First-principles data

| compound | space group | method | remark | result |
|---|---|---|---|---|
| monoclinic K6OI2Cl2 | C2/m | r²SCAN+rVV10 | - | electron effective mass me* along the b direction 0.46 mₑ; effective mass of electrons at an angle of 4° to the crystallographic a axis 0.53 mₑ; electron effective mass along a direction 4° from the reciprocal axis c* 0.61 mₑ |
| orthorhombic IrFe3Hf4 | Pmmm | DFT-r2SCAN | metallic, and in good metals electrons carry most of the heat | bulk modulus divided by modulus of rigidity 2.21; speed of sound (longitudinal) 4.46 km/s; shear sound velocity 2.37 km/s; Debye-averaged speed of sound 2.65 km/s; Debye characteristic temperature 312 K; minimum lattice thermal conductivity κ_min 0.80 W/m·K |
| orthorhombic CuY4S2 | Cmcm | DFT-r2SCAN | - | mean Bader basin volume V_Bader of Y 18.9 Å³; mean Bader basin volume V_Bader of Cu 36.0 Å³; mean Bader basin volume V_Bader of S 27.0 Å³ |
| trigonal NiBiIO6 | P-31c | DFT-r2SCAN | - | Néel temperature TN 4.6 K; mean-field estimate of the ordering temperature 9.0 K; ΘCW -21 K; magnon bandwidth 3.8 meV; highest magnon speed 2.5 km/s; minimum magnon velocity v_min 0.53 km/s |
| monoclinic PaMg2Rb3O6 | C2/m | r²SCAN + SOC | - | spin-orbit-induced spin splitting in the valence band 0.00 meV; coefficient α of the SOC-induced valence-band spin splitting 0.00 eV Å; conduction-band spin splitting Δc 0.00 meV; coefficient α of the linear-in-k spin splitting in the conduction band 0.00 eV Å |
| AuAlTe2 | Cc | r²SCAN+rVV10 | - | mh* (4° from a) 0.17 mₑ; hole effective mass along [010] 0.50 mₑ; m* of holes at 4° from the normal to (001) 1.6 mₑ |
| Zr2Sn3 | C2/m | DFT-r2SCAN | - | enthalpy of formation -0.40 eV/atom |
| tetragonal Zn2Cu4Mg | I4/mmm | DFT-r2SCAN | - | magnitude of the Cu quadrupole coupling constant 13.0 MHz; highest NQR transition frequency for Cu 7.29 MHz; Vzz at the Zn nucleus -1.41 ×10²¹ V/m²; zinc electric field gradient (EFG) asymmetry parameter 0.00; magnitude of the Zn quadrupole coupling constant 4.15 MHz; highest NQR transition frequency for Zn 1.24 MHz |
| ZrZnGe | P4/nmm | DFT-r2SCAN | - | mean Bader basin volume V_Bader of Zr 15.8 Å³; mean Bader basin volume V_Bader of Zn 14.2 Å³; mean Bader basin volume V_Bader of Ge 21.6 Å³ |
| trigonal Cu2Mg2Ca3Sb4 | P-3m1 | r²SCAN+rVV10 | - | E_hull 13 meV/atom; cohesive energy (E_coh) 3.52 eV/atom; ρ 4.71 g cm⁻³; formation energy per atom including spin-orbit coupling -0.814 eV/atom |
| orthorhombic AlSbO4 | Cmmm | DFT-r2SCAN | - | calculated minimum vertical gap between the valence and conduction bands 2.70 eV; calculated band gap with SOC 2.71 eV |
| orthorhombic PtCaSi | Pnma | DFT-r2SCAN | - | plasma frequency 4.21 eV; √⟨v_F²⟩ 5.33 ×10⁵ m/s; λ × ρ0 16.2 ×10⁻¹⁶ Ω m²; lowest free-carrier plasma energy 3.50 eV; max. plasma freq. 5.04 eV; ρλ along the most favorable axis 12.1 ×10⁻¹⁶ Ω m² |
| monoclinic Tm2ErRb3Te6 | C2/m | r²SCAN+rVV10 shifted to the HSE06 gap | 4f levels left out | calculated optical absorption onset relative to Eg 1.04 eV; E_onset (direct absorption, α = 10/μm) 3.07 eV; α_dir(589 nm) 0.00 per μm; limiting efficiency of a 0.5-micrometre-thick solar cell based on the direct absorption spectrum 2.7 % |
| orthorhombic Al10Mn2Sc | Cmcm | DFT-r2SCAN | metallic, and in good metals electrons carry most of the heat | bulk modulus divided by modulus of rigidity 1.58; speed of sound (longitudinal) 7.02 km/s; shear sound velocity 4.11 km/s; Debye-averaged speed of sound 4.56 km/s; Debye characteristic temperature 542 K; minimum lattice thermal conductivity κ_min 1.4 W/m·K |
| monoclinic CsAsS | C2/m | r²SCAN+rVV10 | - | hole effective mass along [010] 0.29 mₑ; m* of holes at 7° from the normal to (001) 5.7 mₑ; mh* (7° from a) 20 mₑ |
| Ag2NiVS4 | P-42m | DFT-r2SCAN | - | elastic tensor component C11 56.6 GPa; elastic tensor component C12 15.4 GPa; elastic tensor component C13 15.4 GPa; elastic tensor component C33 84.3 GPa; elastic tensor component C44 9.1 GPa; elastic tensor component C66 5.9 GPa |